| Crystal | Space group | Case | Functional | Remark | Hole mass (harmonic mean over directions) [m_e] |
|---|---|---|---|---|---|
| K3Cl2Br | P-3m1 | +2% biaxial strain in the (0001) plane | SCAN | - | 1.436 |
| ordered Cd0.5Zn0.5Cl2 | C2/m | - | BLYP+D3 | doubtful | 1.458 |